{"formula": "Mg2Cd3InCu2", "sg": "C222", "case": "on the lattice of Mg2Cd3AgCu2", "xc": "r2SCAN meta-GGA", "nearest-neighbor distance averaged over all atoms [angstrom]": 2.880, "mean distance between the indium site and the 12 closest atoms [angstrom]": 2.911}
{"formula": "ordered CdS0.5Se0.5", "case": "free-standing 2D crystal", "xc": "DFT (PBEsol)", "nearest-neighbor distance averaged over all atoms [angstrom]": 2.663, "vertical distance between the top and bottom atoms [angstrom]": 3.128, "a [angstrom]": 3.790, "mean distance between the cadmium site and the 3 closest atoms [angstrom]": 2.697}
{"formula": "ruthenium(VIII) oxide", "sg": "C2/c, No. 15", "case": "+2% biaxial strain in the (001) plane, other dimensions held", "xc": "HSE06+D3", "nearest-neighbor distance averaged over all atoms [angstrom]": 1.670, "minimum first-shell distance around O [angstrom]": 1.670, "longest O bond length in the first coordination shell [angstrom]": 1.671}
{"formula": "Ni4AuSn", "sg": "C2/m, No. 12", "case": "on the lattice of Ni4CuSn", "xc": "DFT (PBEsol)", "nearest-neighbor distance averaged over all atoms [angstrom]": 2.514, "mean distance between the gold site and the 12 closest atoms [angstrom]": 2.571}
{"formula": "Zr2TiWN4", "sg": "C2/m, No. 12", "case": "-1.5% biaxial strain in the (100) plane, other dimensions held", "xc": "r2SCAN meta-GGA", "nearest-neighbor distance averaged over all atoms [angstrom]": 2.143, "minimum first-shell distance around Zr [angstrom]": 2.214, "longest Zr bond length in the first coordination shell [angstrom]": 2.252}
{"formula": "PtCu5In4", "sg": "P3m1", "case": "on the lattice of PtCu5Al4", "xc": "DFT (PBEsol)", "nearest-neighbor distance averaged over all atoms [angstrom]": 2.526, "mean distance between the indium site and the 12 closest atoms [angstrom]": 2.781}
{"formula": "NbPt", "sg": "Pmma, No. 51", "case": "+1.2% shear strain between [010] and [001]", "xc": "r2SCAN meta-GGA", "nearest-neighbor distance averaged over all atoms [angstrom]": 2.789, "minimum first-shell distance around Pt [angstrom]": 2.789, "longest Pt bond length in the first coordination shell [angstrom]": 2.919}
{"formula": "Cs2BaTe2", "sg": "Ibam, No. 72", "case": "on the lattice of Cs2PbTe2", "xc": "HSE06 hybrid DFT", "nearest-neighbor distance averaged over all atoms [angstrom]": 3.440, "mean distance between the barium site and the 4 closest atoms [angstrom]": 3.289}
{"formula": "Mo4Te5S3", "sg": "Cm", "case": "+1.5% shear strain between [001] and [010]", "xc": "r2SCAN+rVV10", "nearest-neighbor distance averaged over all atoms [angstrom]": 2.532, "minimum first-shell distance around Te [angstrom]": 2.693, "longest Te bond length in the first coordination shell [angstrom]": 2.742}
{"formula": "VRhAu", "sg": "I4mm, No. 107", "case": "on the lattice of NbRhAu", "xc": "r2SCAN meta-GGA", "nearest-neighbor distance averaged over all atoms [angstrom]": 2.662, "mean distance between the vanadium site and the 14 closest atoms [angstrom]": 2.960}
{"formula": "molybdenum mononitride", "sg": "Pnma, No. 62", "case": "-2.4% uniaxial strain along [001], other dimensions held", "xc": "r2SCAN meta-GGA", "nearest-neighbor distance averaged over all atoms [angstrom]": 2.141, "minimum first-shell distance around Mo [angstrom]": 2.141, "longest Mo bond length in the first coordination shell [angstrom]": 2.195}
{"formula": "Y2MnPt4As3", "sg": "P-4m2, No. 115", "case": "on the lattice of Y2MnNi4As3", "xc": "DFT (PBEsol)", "nearest-neighbor distance averaged over all atoms [angstrom]": 2.437, "mean first-shell distance ⟨R⟩ for the Pt site [angstrom]": 2.363}
{"formula": "InPbTe2", "sg": "P4/mmm, No. 123", "case": "on the lattice of InGeTe2", "xc": "r2SCAN meta-GGA", "nearest-neighbor distance averaged over all atoms [angstrom]": 3.052, "mean distance between the lead site and the 6 closest atoms [angstrom]": 3.053}
{"formula": "MnReIr8", "sg": "P4/m, No. 83", "case": "spins up-up-down", "xc": "DFT (PBEsol)", "nearest-neighbor distance averaged over all atoms [angstrom]": 2.674}
{"formula": "ordered W0.5Mo0.5O3", "case": "free-standing 2D crystal, +1.6% biaxial strain in its plane", "xc": "HSE06 hybrid DFT", "nearest-neighbor distance averaged over all atoms [angstrom]": 1.764, "vertical distance between the top and bottom atoms [angstrom]": 6.196, "minimum first-shell distance around W [angstrom]": 1.681, "longest W bond length in the first coordination shell [angstrom]": 2.109}
{"formula": "In2AlN2As", "sg": "P3m1, No. 156", "case": "on the lattice of In2AlN2P", "xc": "r2SCAN meta-GGA", "nearest-neighbor distance averaged over all atoms [angstrom]": 2.095, "mean distance between the arsenic site and the 4 closest atoms [angstrom]": 2.451}
{"formula": "LaRuGe3", "sg": "I4mm, No. 107", "case": "on the lattice of LaFeGe3", "xc": "r2SCAN meta-GGA", "nearest-neighbor distance averaged over all atoms [angstrom]": 2.532, "mean distance between the ruthenium site and the 5 closest atoms [angstrom]": 2.391}
{"formula": "tantala", "sg": "C2/m, No. 12", "case": "+4.5% shear strain between [001] and [010]", "xc": "HSE06 hybrid DFT", "nearest-neighbor distance averaged over all atoms [angstrom]": 1.870, "minimum first-shell distance around Ta [angstrom]": 1.847, "longest Ta bond length in the first coordination shell [angstrom]": 2.072}
{"formula": "ordered PbGe0.75Sn0.25", "sg": "Cmm2, No. 35", "case": "+3% biaxial strain in the (100) plane, other dimensions held", "xc": "r2SCAN meta-GGA", "nearest-neighbor distance averaged over all atoms [angstrom]": 2.719, "minimum first-shell distance around Sn [angstrom]": 2.722, "longest Sn bond length in the first coordination shell [angstrom]": 2.967}
{"formula": "strontium mononitride", "sg": "C2/m, No. 12", "case": "+2.25% shear strain between [100] and [010]", "xc": "r2SCAN meta-GGA", "nearest-neighbor distance averaged over all atoms [angstrom]": 2.230, "minimum first-shell distance around N [angstrom]": 1.218, "longest N bond length in the first coordination shell [angstrom]": 2.637}
{"formula": "NiVO4", "sg": "P2/c, No. 13", "case": "-2.25% uniaxial strain along [010], other dimensions held", "xc": "r2SCAN meta-GGA", "nearest-neighbor distance averaged over all atoms [angstrom]": 1.818, "minimum first-shell distance around Ni [angstrom]": 1.880, "longest Ni bond length in the first coordination shell [angstrom]": 1.950}
{"formula": "MnV2S2Se2", "sg": "C2/m", "case": "spins 120° spiral", "xc": "DFT (PBEsol)", "nearest-neighbor distance averaged over all atoms [angstrom]": 2.380}
{"formula": "WCu3", "sg": "Fm-3m, No. 225", "case": "-3.6% biaxial strain in the (001) plane, other dimensions held", "xc": "r2SCAN meta-GGA", "nearest-neighbor distance averaged over all atoms [angstrom]": 2.478, "minimum first-shell distance around Cu [angstrom]": 2.478, "longest Cu bond length in the first coordination shell [angstrom]": 2.478}
{"formula": "kotulskite (palladium monotelluride)", "case": "+2.25% shear strain between [0001] and [1-100]", "xc": "r2SCAN meta-GGA", "nearest-neighbor distance averaged over all atoms [angstrom]": 2.787, "minimum first-shell distance around Pd [angstrom]": 2.784, "longest Pd bond length in the first coordination shell [angstrom]": 2.871}
{"formula": "InB5P3As3", "sg": "Cm, No. 8", "case": "+1.5% shear strain between [100] and [010]", "xc": "r2SCAN meta-GGA", "nearest-neighbor distance averaged over all atoms [angstrom]": 2.045, "minimum first-shell distance around As [angstrom]": 2.010, "longest As bond length in the first coordination shell [angstrom]": 2.498}
{"formula": "Au6InSn", "sg": "Cmmm, No. 65", "case": "+1.5% shear strain between [100] and [010]", "xc": "r2SCAN meta-GGA", "nearest-neighbor distance averaged over all atoms [angstrom]": 2.802, "minimum first-shell distance around Sn [angstrom]": 2.837, "longest Sn bond length in the first coordination shell [angstrom]": 3.006}
{"formula": "BaCuAg2In", "sg": "I4mm", "case": "+3% uniaxial strain along [001], other dimensions held", "xc": "r2SCAN meta-GGA", "nearest-neighbor distance averaged over all atoms [angstrom]": 2.854, "minimum first-shell distance around Cu [angstrom]": 2.685, "longest Cu bond length in the first coordination shell [angstrom]": 2.695}
{"formula": "NbWAl2Rh2", "sg": "Imm2, No. 44", "case": "on the lattice of NbWRu2Rh2", "xc": "r2SCAN meta-GGA", "nearest-neighbor distance averaged over all atoms [angstrom]": 2.643, "mean distance between the aluminum site and the 6 closest atoms [angstrom]": 2.513}
{"formula": "SrMgPd2Hg", "sg": "I-4m2, No. 119", "case": "on the lattice of SrMgPd2Zn", "xc": "r2SCAN meta-GGA", "nearest-neighbor distance averaged over all atoms [angstrom]": 2.734, "mean distance between the mercury site and the 4 closest atoms [angstrom]": 2.666}
{"formula": "PrSCl", "sg": "P4/nmm, No. 129", "case": "+1.2% shear strain between [110] and [001]", "xc": "DFT (PBEsol)", "nearest-neighbor distance averaged over all atoms [angstrom]": 2.815, "minimum first-shell distance around Cl [angstrom]": 2.883, "longest Cl bond length in the first coordination shell [angstrom]": 2.947}
{"formula": "V6NiBi2", "sg": "P-62m, No. 189", "case": "on the lattice of Ti6NiBi2", "xc": "DFT (PBEsol)", "nearest-neighbor distance averaged over all atoms [angstrom]": 2.518, "mean first-shell distance ⟨R⟩ for the V site [angstrom]": 2.968}
{"formula": "Ba2VO3", "sg": "C2/m, No. 12", "case": "on the lattice of Sr2VO3", "xc": "DFT (PBEsol)", "nearest-neighbor distance averaged over all atoms [angstrom]": 2.328, "mean distance between the barium site and the 6 closest atoms [angstrom]": 2.552}